{"formula": "pentatitanium trisilicide", "sg": "P6_3/mcm, hexagonal", "case": "titanium atoms randomly occupying silicon lattice sites, 17% of Si sites, equivalent to 6.2 per 100 total lattice sites", "xc": "DFT-PBEsol", "typical nearest-neighbor distance d(Si–Si) [Å]": 3.00, "typical dNN(Si→Ti) [Å]": 2.55, "typical nearest-neighbor distance d(Ti–Ti) [Å]": 2.64}
{"formula": "tantalum", "sg": "Im-3m, cubic", "case": "silicon atoms randomly occupying tantalum lattice sites, N_defects/N_sites = 6.0/100", "xc": "DFT-PBEsol", "typical nearest-neighbor distance d(Si–Si) [Å]": 3.76, "typical dNN(Si→Ta) [Å]": 2.73, "typical nearest-neighbor distance d(Ta–Ta) [Å]": 2.80}
{"formula": "trichromium silicide", "sg": "Pm-3n, cubic", "case": "antisite mixing between the sublattices, S_LRO = 0.75, versus 1 for the ordered crystal and 0 for random site occupancy", "xc": "DFT-PBEsol", "typical nearest-neighbor distance d(Si–Si) [Å]": 2.54, "typical dNN(Si→Cr) [Å]": 2.48, "typical nearest-neighbor distance d(Cr–Cr) [Å]": 2.22}
{"formula": "Mo2N", "sg": "I41/amd", "case": "randomly placed Si atoms on Mo sites, 12.0 per 100 lattice sites, or 18% of the Mo sites", "xc": "DFT-PBEsol", "remark": "the perfect host distorts too; even the perfect host changes shape in PBEsol, so it may not keep this structure; a cell changed shape, which a film might not allow", "typical nearest-neighbor distance d(Si–Si) [Å]": 2.83, "typical dNN(Si→N) [Å]": 1.86, "typical dNN(Si→Mo) [Å]": 2.54, "typical nearest-neighbor distance d(N–N) [Å]": 2.70, "typical dNN(N→Mo) [Å]": 2.08, "typical nearest-neighbor distance d(Mo–Mo) [Å]": 2.70}
{"formula": "HfN", "sg": "Fm-3m", "case": "randomly placed Si atoms on Hf sites, 2.9 per 100 lattice sites, or 6% of the Hf sites", "xc": "DFT-PBEsol", "typical nearest-neighbor distance d(Si–Si) [Å]": 4.82, "typical dNN(Si→Hf) [Å]": 3.09, "typical dNN(Si→N) [Å]": 1.92, "typical nearest-neighbor distance d(Hf–Hf) [Å]": 3.14, "typical dNN(Hf→N) [Å]": 2.22, "typical nearest-neighbor distance d(N–N) [Å]": 3.14}
{"formula": "Ru2Si", "sg": "Pnma, orthorhombic", "case": "randomly distributed Si vacancies, 19% of Si sites, equivalent to 6.2 per 100 total lattice sites", "xc": "DFT-PBEsol", "remark": "many defects may have changed form on relaxing; a cell changed shape, which a film might not allow; not fully relaxed", "typical nearest-neighbor distance d(Si–Si) [Å]": 3.16, "typical dNN(Si→Ru) [Å]": 2.38, "typical nearest-neighbor distance d(Ru–Ru) [Å]": 2.61}
{"formula": "molybdenum", "sg": "Im-3m, cubic", "case": "silicon atoms randomly occupying molybdenum lattice sites, N_defects/N_sites = 3.0/100", "xc": "DFT-PBEsol", "typical nearest-neighbor distance d(Si–Si) [Å]": 5.27, "typical dNN(Si→Mo) [Å]": 2.69, "typical nearest-neighbor distance d(Mo–Mo) [Å]": 2.68}
{"formula": "Rh2Si", "sg": "Pnma, orthorhombic", "case": "rhodium atoms randomly occupying silicon lattice sites, 19% of Si sites, equivalent to 6.2 per 100 total lattice sites", "xc": "DFT-PBEsol", "remark": "the perfect host distorts too", "typical nearest-neighbor distance d(Si–Si) [Å]": 3.34, "typical dNN(Si→Rh) [Å]": 2.41, "typical nearest-neighbor distance d(Rh–Rh) [Å]": 2.61}